Within LAK with a full core hole on r²SCAN geometries, an O atom (neighbours In at 2.07 Å (which has 5 O), In at 2.13 Å (5 O), In at 2.17 Å (5 O), In at 2.42 Å (6 O); 3.99 Å from the defect) at an O vacancy (charge +2; the missing O was bonded to 2 In and 1 Zn; nearest metals Zn at 1.5 Å, In at 2.1 Å, Zn at 2.7 Å, In at 2.9 Å and Zn at 3.1 Å) in amorphous In-Zn oxide (In:Zn = 2:1) (1 eV broadening, energy scale calibrated to ZnO's measured peak) (remark: such values missed their lab check; a learned potential made the glass) is found to have an E_onset (O K-edge, σ = 0.25 Mb) of 531.13 eV, an intensity-weighted mean energy of the O K-edge absorption (528–548 eV) of 538.38 eV, a position of the 1st of 3 absorption peaks at the O K edge of 532.3 eV, an O K-edge absorption peak energy (2nd of 3 peaks) of 537.0 eV and an O K-edge absorption peak energy (3rd of 3 peaks) of 545.9 eV.
An O atom (of a hydroxyl; neighbours Zn at 2.09 Å (which has 4 O), In at 2.28 Å (6 O), In at 2.52 Å (6 O); H at 0.977 Å; 0.98 Å from the defect) at interstitial H (charge +1; as a hydroxyl; nearest metals Zn at 2.4 Å, Zn at 2.6 Å, In at 2.7 Å, Ga at 3.0 Å and In at 3.0 Å) in amorphous InGaZnO4 quenched at 270 K/ps (broadening of 1 eV, energy axis shifted so the ZnO peak matches experiment) was studied in r²SCAN with a full core hole (remark: such values missed their lab check; a learned potential made the glass; includes a lasting rearrangement of the glass), where its E_onset (O K-edge, σ = 0.25 Mb) equals 532.71 eV, its intensity-weighted mean energy of the O K-edge absorption (528–548 eV) equals 538.98 eV, its position of the 1st of 3 absorption peaks at the O K edge equals 535.9 eV, its O K-edge absorption peak energy (2nd of 3 peaks) equals 539.0 eV and its O K-edge absorption peak energy (3rd of 3 peaks) equals 544.8 eV.
An O atom (neighbours Ga at 1.87 Å (which has 4 O), In at 2.20 Å (6 O), Zn at 2.22 Å (5 O), In at 2.24 Å (6 O)) in amorphous In-Ga-Zn oxide (In:Ga:Zn = 2:3:1) (defect-free, quenched sample 7, 1 eV broadening, energy scale calibrated to ZnO's measured peak) was studied in r²SCAN with half a core hole (remark: such values missed their lab check; a learned potential made the glass), where its E_onset (O K-edge, σ = 0.25 Mb) equals 531.95 eV, its intensity-weighted mean energy of the O K-edge absorption (528–548 eV) equals 538.59 eV, its position of the 1st of 4 absorption peaks at the O K edge equals 533.6 eV, its O K-edge absorption peak energy (2nd of 4 peaks) equals 535.3 eV, its O K-edge absorption peak energy (3rd of 4 peaks) equals 540.2 eV and its X-ray absorption peak energy Ep (O K edge, 4th of 4 peaks) equals 545.1 eV.
Within r²SCAN with half a core hole, an O atom (neighbours Zn at 1.96 Å (which has 4 O), In at 2.13 Å (5 O), In at 2.17 Å (6 O), In at 2.22 Å (5 O)) in amorphous multicomponent oxide with In, Ga and Zn cations in a mole ratio of 5:1:6 (no defects, quench #7, broadening = 1 eV, energy calibrated to expt. ZnO peak) (remark: such values missed their lab check; a learned potential made the glass) is found to have an E_onset (O K-edge, σ = 0.25 Mb) of 531.54 eV, an intensity-weighted mean energy of the O K-edge absorption (528–548 eV) of 538.57 eV, a position of the 1st of 3 absorption peaks at the O K edge of 533.7 eV, an O K-edge absorption peak energy (2nd of 3 peaks) of 537.4 eV and an O K-edge absorption peak energy (3rd of 3 peaks) of 540.4 eV.